DFT results

orthorhombic Sn3TeO4Br2 (space group Amm2, orthorhombic) by MACE-MPA-0 (machine-learned potential) (remark: doubtful: it relaxed to a cell whose proportions differ from the given one's by over 8%) → arithmetic mean of the Voigt and Reuss shear moduli 18.36 GPa, modulus of elasticity (Hill average) 46.83 GPa, highest zone-center phonon frequency of the computed cell 491.4 cm-1, Hill-averaged Poisson ratio 0.276, longitudinal wave velocity of the polycrystalline aggregate 3.278 km s⁻¹, polycrystalline shear wave velocity 1.824 km s⁻¹
tetragonal AlAgPdPt (space group P4mm, tetragonal), neutral antisite Pd on the Ag sublattice (Pd_Ag), 32 atoms per supercell by TASK → DOS within ~0.4 eV of EF 0.258 states/eV per atom
AgZnGaS3 (space group Cm), (010) surface, 5.7 Å film by r2SCAN+D3(BJ) (remark: doubtful: it includes the strain energy of another functional's geometry) → E_surf 0.62 J/m²
tetragonal SnPdRh2 (space group I4/mmm, tetragonal) by SCAN → DOS within ~0.4 eV of EF 1.067 states/eV per atom
Rh2Si (space group Pnma), (010) surface, 7.8 Å film by DFT (PBEsol) → E_surf 2.37 J/m²
rhombohedral Ag6Pd7 (space group R-3m, rhombohedral), neutral Ag vacancy (V_Ag) (8-fold site), 52-atom supercell, Pd-rich conditions by r2SCAN+SOC (remark: doubtful: it includes the strain energy of another functional's geometry) → defect formation energy 1.15 eV
monoclinic Sn3WS4Se4 (space group Cm, monoclinic), neutral Se vacancy (V_Se) (site 3 of 3), 24 atoms per supercell by r2SCAN meta-GGA → DOS within ~0.4 eV of EF 0.360 states/eV per atom
monoclinic ordered Mg0.75Zn0.25O (space group Cm, monoclinic), Au on the Mg site (Au_Mg) (site 1 of 3), 1/12 substitution by r2SCAN+D3(BJ) (remark: doubtful: it includes the strain energy of another functional's geometry) → ΔE_sub 7.83 eV
rhombohedral Ga6Ge5 (space group R-3c, rhombohedral), neutral Ga self-interstitial (Ga_i), 44 atoms per supercell by HSE06 hybrid DFT → calculated E_LUMO − E_HOMO 0.000 eV
tetragonal Cu4ScY5 (space group P4/mmm, tetragonal) by HSE06 hybrid DFT → DOS within ~0.2 eV of EF 0.676 states/eV per atom
Sc3PTe (space group P21/m), (010) surface, 5.8 Å film by TM → DOS within ~0.2 eV of EF 1.150 states/eV per atom
rhombohedral IrFe3 (space group R-3m, rhombohedral), (0001) facet, film thickness 3.4 Å by HSE06 hybrid DFT → work function φ 3.81 eV